## (11-20) Bi₂O₆Sr surface [No. 162], 5.6 Å film
PET-MAD-S 1.6+D3(BJ) (machine-learned potential) results
E_surf: 1.15 J m-2

## (0001) In₇Mg₂ surface [No. 162], 21.9 Å film
r2SCAN results
E_surf: 0.55 J m-2

## (110) Br₂ClIn₂K surface [No. 139], 12.9 Å film
PBEsol results
E_surf: 0.06 J m-2

## (100) GaInSSe surface [No. 31], 11.7 Å film
HSEsol results
remark: doubtful: it includes the strain energy of another functional's geometry
E_surf: 0.57 J m-2